Calculated properties

## antiperovskite Co3PdN
DFT-r2SCAN results
ħω_p: 2.91 eV
vF,rms: 2.04 ×10⁵ m/s
bulk resistivity × electron mean free path: 14.6 ×10⁻¹⁶ Ω m²
current spin polarization: 3 %

## RbZnO (rubidium zinc oxide) in Immm, #71
r²SCAN+rVV10 results
mh* (∥ a): 0.41 m_0
mh* (∥ b): 2.0 m_0

## C15H20O3 in P-1, #2
r²SCAN+rVV10 results
distance between the nearest hydrogen and oxygen atoms: 0.97 Å
distance between the nearest carbon and hydrogen atoms: 1.08 Å
distance between the nearest carbon and oxygen atoms: 1.22 Å
smallest carbon–carbon separation d_min: 1.39 Å

## C17H14O6S in P-1, #2
r²SCAN+rVV10 results
energy separation ΔE to the next valence band: 0.00 eV

## K3Ti2Br9 (potassium titanium bromide) in P2_1, #4
r²SCAN+U+rVV10 results
maximum local spin magnetic moment μ_spin within a sphere: 0.85 μB
average spin splitting within 1 eV below the valence band maximum: 0.001 eV
splitting between spin-up and spin-down bands averaged over the bottom 1 eV of empty states: 0.00 eV
energy change from the most favourable altermagnetic order to the most favourable competing order: -0.1 meV per magnetic atom

## Cs2Zn3SnAs4 (cesium zinc tin arsenide) in C222, #21, recoil-free γ-ray resonance absorption by tin-119
r²SCAN+rVV10 results
Sn Mössbauer isomer shift with respect to CaSnO3 or SnO2: 1.60 mm/s
QS(Sn): 0.19 mm/s
tin electric field gradient (Vzz): -2.30 ×10²¹ V/m²
(Vxx − Vyy)/Vzz at the Sn site: 0.00

## LaNi4Au intermetallic in F-43m, #216
DFT-r2SCAN results
cell volume per atom: 15 Å3/atom

## Ba2AgZn3Ge4 (barium silver zinc germanide) in P-4m2, #115
DFT-r2SCAN results
resistivity–mean free path product along the worst axis: 37.1 ×10⁻¹⁶ Ω m²

## La3Ir2Si3 (lanthanum iridium silicide) in Cmcm, #63
DFT-r2SCAN results
unscreened free-electron (Drude) plasma energy: 2.59 eV
smallest principal value of unscreened ħω_p: 1.66 eV
energy of the lowest plasmon mode: 14.66 eV
fraction of incident sunlight absorbed by an opaque specimen: 47 %
daylight transmittance of a 10 nm film: 27 %
width of the hyperbolic frequency range: 0.00 eV

## BaPdZn2 intermetallic in R-3m, #166
DFT-r2SCAN results
reflectance (λ = 450 nm): 44 %
reflectance (λ = 550 nm): 59 %
reflectance (λ = 633 nm): 61 %
reflectance (λ = 650 nm): 62 %

## SrPtCuAl5 in Imm2
DFT-r2SCAN results
bulk modulus: 88 GPa

## ScMnPd2 intermetallic in P4/mmm, #123
DFT-r2SCAN results
ΔHf: -0.7 eV per atom

## Sr2CuIn intermetallic in Amm2, #38
DFT-r2SCAN results
σ_abs/V for a small spherical nanoparticle in water at λ = 400–700 nm: 38 μm²/μm³
σ_abs/V for a small spherical nanoparticle in water at λ = 700–1350 nm: 8.1 μm²/μm³

## BaMgAs2 (barium magnesium arsenide) in I4/mmm, #139
r²SCAN+rVV10 results
imaginary part of the dielectric constant due to interband transitions at 3 eV: 4.3
imaginary part of the dielectric constant due to interband transitions at 5 eV: 11

## ScMn3Ni8 intermetallic in P3m1, #156
DFT-r2SCAN results
mean Sc Bader volume: 10.0 Å³
mean Mn Bader volume: 12.1 Å³
mean Ni Bader volume: 12.8 Å³

## Fe3N in C2221
DFT-r2SCAN results
density of states at the Fermi level: 0.44 per eV per atom

## TiV3C2As2 in P3m1, #156
DFT-r2SCAN results
mean Bader effective charge QB of Ti: 1.57 e
mean Bader effective charge QB of V: 1.36 e
mean Bader effective charge QB of C: -1.82 e
mean Bader effective charge QB of As: -0.99 e

## C32H28N4NiO8 in P-1, #2
r²SCAN+rVV10 results
elastic modulus c24: -11.0 GPa
elastic modulus c25: -2.9 GPa
elastic modulus c26: -2.7 GPa
elastic modulus c34: -2.6 GPa
elastic modulus c35: -2.5 GPa
elastic modulus c36: 4.9 GPa

## LaSc2 in C2/m
DFT-r2SCAN results
density of states at the Fermi level: 1.30 per eV per atom

## Co8Ga intermetallic in I4/mmm, #139
DFT-r2SCAN results
bulk modulus: 198 GPa

## Pd6In2B in P4/mmm
DFT-r2SCAN results
ħω_p: 3.67 eV
vF,rms: 4.52 ×10⁵ m/s
bulk resistivity × electron mean free path: 18.5 ×10⁻¹⁶ Ω m²
smallest intraband plasma frequency: 3.26 eV
maximum plasma frequency: 3.86 eV
ρλ along the most favorable axis: 17.0 ×10⁻¹⁶ Ω m²

## Mg2Pd3Hg intermetallic in Cmmm, #65
DFT-r2SCAN results
unscreened free-electron (Drude) plasma energy: 6.02 eV
smallest principal value of unscreened ħω_p: 5.24 eV
plasmonic figure of merit −ε′/ε″ at 633 nm: 0.84
fraction of incident sunlight absorbed by an opaque specimen: 31 %
daylight transmittance of a 10 nm film: 38 %
width of the hyperbolic frequency range: 0.00 eV

## Ca4PdPt2 intermetallic in R-3m, #166
DFT-r2SCAN results
elastic modulus c11: 90.0 GPa
elastic modulus c12: 41.4 GPa
elastic modulus c13: 41.0 GPa
elastic modulus c33: 84.3 GPa
elastic modulus c44: 30.7 GPa
elastic modulus c14: 5.6 GPa

## PdTeSe2 in P2/c
DFT-r2SCAN results
Pd 4d projected DOS at the Fermi level (states/eV per Pd atom): 0.40
Te 5s projected DOS at the Fermi level (states/eV per Te atom): 0.021
Te 5p projected DOS at the Fermi level (states/eV per Te atom): 0.73
Se 4p projected DOS at the Fermi level (states/eV per Se atom): 0.37